Simulation summary

| compound | symmetry | functional | formation energy per atom [eV atom⁻¹] |
|---|---|---|---|
| FeTiTe₄ | P2/m | rVV10 | -0.29 |